Calculated properties

According to DFT-PBE, chromium orthoniobate (I-4m2) has an E<sub>f</sub> of -2.36 eV/atom.

According to DFT-PBEsol, Ga<sub>2</sub>NAs (P-4m2) (on the lattice of Ga2NP) has an elastic stiffness c44 of 67.15 GPa.

At the SevenNet-l3i5 (machine-learned potential) level, InAlCdO4 (R3m) shows a lowest zone-centre optic mode frequency (negative when imaginary) of 69.54 1/cm.

At the GFN1-xTB (tight binding) level, Bi<sub>3</sub>Te<sub>2</sub>Se (P3m1) shows an elastic stiffness c44 of 28.68 GPa.

At the DFT-r2SCAN level, cobalt monoboride (Pnma) (at 2.5 GPa) (remark: doubtful) shows a N(E) within ~0.2 eV of E<sub>F</sub> of 0.175 states/eV per atom.

According to PBE+D3, In<sub>3</sub>P<sub>2</sub>As (P3m1) has an E<sub>f</sub> of -0.25 eV/atom.

At the optB88-vdW level, CdZnTe2 (Cm) (-1.5% biaxial strain in the (001) plane) shows a reciprocal of the direction-averaged inverse hole effective mass of 0.198 m_e.

According to PET-OMat-S (machine-learned potential), SrAg2As2 (P4/nmm) has an elastic stiffness c44 of 18.20 GPa.

According to PBE+D3, scrutinyite-type tin(IV) oxide (remark: doubtful) has a reciprocal of the direction-averaged inverse hole effective mass of 2.294 m_e.

At the DFT-PBE level, Hf<sub>2</sub>TiN<sub>3</sub> (C2/m) (+2.4% uniaxial strain along [001]) shows a N(E) within ~0.4 eV of E<sub>F</sub> of 0.371 states/eV per atom, a strain energy of 6.805 meV atom⁻¹ and a tension-positive uniaxial stress of 8.212 GPa.

At the PET-OMat-S (machine-learned potential) level, ordered Cd<sub>0.5</sub>Hg<sub>0.5</sub>S (R3m) shows an E<sub>f</sub> of -0.38 eV/atom.

At the DFT-PBE level, B<sub>2</sub>NP (R3m) (+1% biaxial strain in the (0001) plane) shows an average volume per atom of 9.0 Å3/atom.

At the DFT (LDA) level, La<sub>2</sub>AlRuO<sub>6</sub> (P4/mmm) shows an average volume per atom of 11.2 Å3/atom.

According to vdW-DF-C09, MgCd2ZnS4 (Cm) has a reciprocal of the direction-averaged inverse hole effective mass of 0.413 m_e.

At the DFT (LDA) level, Sn (P4/nmm) (+1% uniaxial strain along [001]) (remark: doubtful: it relaxed to a cell whose proportions differ from the given one's by over 8%) shows a computed energy gap of 0.00 eV. In experiments on unstrained Sn (α), the band gap is 0.0 eV (300 K, direct).

At the PBE0@PBE level, ordered Ge<sub>1.5</sub>Si<sub>1.5</sub>N<sub>4</sub> (P-6) (+2% uniaxial strain along [0001]) shows a computed energy gap of 5.28 eV.

According to DFT-r2SCAN, CdZnSn2O6 (R3) (remark: doubtful) has a reciprocal of the direction-averaged inverse hole effective mass of 2.576 m_e.

According to DFT-r2SCAN, TaNbN2 (Pm) (-1% uniaxial strain along [100]) has a distance from niobium to the furthest atom in its first coordination sphere of 2.184 angstrom and a mean transverse normal strain of 0.256 %.

At the DFT-PBEsol level, CuAl (Pm-3m) shows a volumetric mass density of 5.804 g/cc, a mean nearest-neighbour (NN) spacing of 2.562 angstrom, a cell length a of 2.959 angstrom and an average Cu-site bond length (8 nearest neighbors) of 2.562 angstrom. When CuAl (η, C2/m) is measured, the density is 5.31 g/cm³.

According to MACE-MPA-0 (machine-learned potential), AuAg<sub>2</sub>Cu<sub>2</sub>In<sub>7</sub> (P2) (-3% biaxial strain in the (001) plane) has a strain energy of 9.509 meV atom⁻¹ and a mean in-plane normal stress in the tension-positive convention of -2.446 GPa.

According to GW (G0W0@PBE), BST 50/50 (Pm) (at 6 GPa) (remark: doubtful: the cell may not be fully relaxed) has a computed energy gap of 3.37 eV. As measured, Ba0.5Sr0.5TiO3 (alloy, Pm-3m) has an optical gap of 3.96 eV (film).

According to B3PW91, 4H-carbon has a computed minimum direct band gap of 7.182 eV. Measurements on C (diamond, Fd-3m) find a smallest direct gap of 7.0 eV (approximate, optical spectrum threshold).

According to DFT-PBE, Ga<sub>2</sub>Al<sub>2</sub>AsP<sub>3</sub> (Fmm2) (+1% uniaxial strain along [010]) has an average volume per atom of 21.6 Å3/atom.

According to rev-vdW-DF2, ZrTi2MoSi8 (C222) (-3.6% uniaxial strain along [001], other dimensions held) has a N(E) within ~0.4 eV of E<sub>F</sub> of 0.351 states/eV per atom.